{"compound": "VSiO₄", "space_group": "I4₁md", "method": "MACE-MPA-0 (machine-learned potential)", "compression modulus [GPa]": 248}
{"compound": "TaNbP2", "space_group": "P-6m2", "method": "PET-OMat-S (machine-learned potential)", "E_f [eV per atom]": -0.54}
{"compound": "ordered Ga₀.₇₅Al₀.₂₅P", "space_group": "Amm2", "method": "PBEsol", "cell parameter a [angstrom]": 3.852, "b lattice parameter [angstrom]": 7.702, "length of lattice vector c [angstrom]": 10.89, "theoretical density [g/cm3]": 3.703, "average nearest-neighbor distance ⟨dNN⟩ [angstrom]": 2.357, "shortest P nearest-neighbour distance [angstrom]": 2.356}
{"compound": "SnGe₂Se₃", "space_group": "P3̄m1", "system": "+0.5% biaxial strain in the (0001) plane", "method": "PBE", "total energy per atom referenced to zero strain [meV per atom]": 0.305, "mean biaxial stress (tension positive) [GPa]": 0.457}